Computed values

transition-state theory on r²SCAN+rVV10 run on amorphous MoO3 with 4.1 OH per nm² (a model of molybdenum's native oxide), reaction Ru(dmpd)2 → C14H21Ru* + H* (by C-H scission; Ru(dmpd)2 = bis(2,4-dimethylpentadienyl)ruthenium), 1.46 nm² cell, gas at 10 Pa (remark: this method missed its lab check on sticking probabilities; a by-product's leaving isn't counted; a structure isn't fully relaxed; from a constrained structure, not a true saddle; includes a surface proton's move; its electronic state is in doubt; one patch of a glass that a learned potential made; the product can fall back, so it assumes a further step that takes 1 s; with estimated vibrations) finished: log10 of the net turnover frequency in s⁻¹ at 150 °C, neglecting competing reactions = -16.7, log10 of the net turnover frequency in s⁻¹ at 250 °C, neglecting competing reactions = -16.3, log10 of the net turnover frequency in s⁻¹ at 350 °C, neglecting competing reactions = -16.6, log10 of the net turnover frequency in s⁻¹ at 450 °C, neglecting competing reactions = -16.8